Calculated properties

CaCl<sub>2</sub>O<sub>2</sub>Pb<sub>2</sub> (space group C2/m), two-dimensional (2D) nanosheet, 2-layer slab
functional: r2SCAN+rVV10
ionization potential (IP): 6.28 eV

H<sub>6</sub>IrNaPb (space group F-43m), (110)-oriented surface, film thickness 5.2 Å
functional: HSE06
ionization potential (IP): 5.30 eV

ClLiO<sub>2</sub> (space group P4<sub>2</sub>/ncm), two-dimensional (2D) nanosheet, 3-layer slab
functional: LDA
ionization potential (IP): 4.91 eV

Ca2RuH6 (space group Fm-3m), (111) surface, 16.4 Å film
functional: PBEsol
ionization potential (IP): 4.02 eV

BK<sub>3</sub>P<sub>2</sub> (space group C2/c), (110)-oriented surface, film thickness 18.5 Å
functional: LDA
ionization potential (IP): 3.05 eV

Ca<sub>2</sub>Cl<sub>2</sub>Te (space group P-3m1), (11-20)-oriented surface, film thickness 9.0 Å
functional: vdW-DF3-opt2
ionization potential (IP): 4.94 eV

Bi<sub>5</sub>S<sub>4</sub>SbTe<sub>5</sub> (space group Cm), two-dimensional (2D) nanosheet, 1 ML
functional: HSE06+D3(BJ)
ionization potential (IP): 6.15 eV

ordered Ga<sub>0.5</sub>Al<sub>0.5</sub>BP<sub>2</sub> (space group Cm), (010)-oriented surface, film thickness 7.0 Å
functional: BEEF-vdW
ionization potential (IP): 5.75 eV

HfZrS2Se2 (space group Pm), sheet, 1 layer
functional: rVV10
ionization potential (IP): 5.92 eV

CeNbO4 (space group C2/c), (010) surface, 5.6 Å film
functional: r2SCAN
ionization potential (IP): 4.19 eV

AsGa<sub>4</sub>NP<sub>2</sub> (space group Cm), (010)-oriented surface, film thickness 7.4 Å
functional: PBEsol
ionization potential (IP): 5.44 eV

Ca2CrNbO6 (space group P21/c), (010) surface, 5.5 Å film
functional: HSE06
remark: not the ground state
ionization potential (IP): 5.36 eV